Computed values

Crystal, Functional, Result
Si(111) with a La overlayer, r2SCAN, specific interfacial energy -2.55 J/m2
SiGe(110) with a ZrGe2 overlayer, r2SCAN, specific interfacial energy 1.17 J/m2
InAlAs2(110) with a C49-TiSi2 overlayer, r2SCAN, specific interfacial energy 0.550 J/m2
EuSi2 on SiGe(110), r2SCAN, specific interfacial energy 1.06 J/m2
InGaP2(001) with a Sn overlayer, r2SCAN, specific interfacial energy 0.392 J/m2
Ge(111) with an α-FeSi2 overlayer, r2SCAN, specific interfacial energy 1.75 J/m2
AlP(110) with a Pt overlayer, r2SCAN, specific interfacial energy -1.46 J/m2
BP(001) with a Mo3Si overlayer, r2SCAN, specific interfacial energy 2.02 J/m2
SiGe(110) with a GdSi2 overlayer, r2SCAN, specific interfacial energy 0.654 J/m2
NiAs on InP(001), r2SCAN, specific interfacial energy 0.860 J/m2
BAs(001) with a PtGe overlayer, r2SCAN, specific interfacial energy 0.491 J/m2
AlGaSb2(001) with an IrSi overlayer, r2SCAN, specific interfacial energy 0.710 J/m2
InGaP2(110) with a LaSi2 overlayer, r2SCAN, specific interfacial energy 0.110 J/m2
InAlP2(110) with a MoSi2 overlayer, r2SCAN, specific interfacial energy 1.87 J/m2
Ga2AsSb(110) with a Nb overlayer, r2SCAN, specific interfacial energy 0.353 J/m2
ZnTe(110) with a Tm overlayer, r2SCAN, specific interfacial energy -2.15 J/m2
BP(001) with a Cr overlayer, r2SCAN, specific interfacial energy 1.51 J/m2
Si(111) with a TiSi overlayer, r2SCAN, specific interfacial energy 1.32 J/m2
Cd2SeTe(001) with a ZrSi overlayer, r2SCAN, specific interfacial energy 0.164 J/m2
CdTe(110) with an Al overlayer, r2SCAN, specific interfacial energy 0.811 J/m2
V3Ge on Ge(001), r2SCAN, specific interfacial energy 1.04 J/m2
CdTe(001) with a Ti5Si3 overlayer, r2SCAN, specific interfacial energy 0.668 J/m2
GaAs(110) with a Pt2Ge overlayer, r2SCAN, specific interfacial energy 0.553 J/m2
CdTe(001) with a NiGe overlayer, r2SCAN, specific interfacial energy 1.15 J/m2
Si(111) with a Ru2Si overlayer, r2SCAN, specific interfacial energy 0.329 J/m2
ZnS(110) with a Tl overlayer, r2SCAN, specific interfacial energy 0.405 J/m2
Sm on InGaP2(110), r2SCAN, specific interfacial energy -3.25 J/m2
Si(100) with an YSi overlayer, r2SCAN, specific interfacial energy 0.922 J/m2
Si(110) with a CaGe overlayer, r2SCAN, specific interfacial energy 0.410 J/m2
AlGaSb2(110) with a Ti2AlC overlayer, r2SCAN, specific interfacial energy 0.776 J/m2
Fe–Pb bimetal interface, r2SCAN, γ_int 1.02 J/m2; ideal work of adhesion 1.80 J/m2
GaP(110) with an Ir overlayer, r2SCAN, specific interfacial energy 0.625 J/m2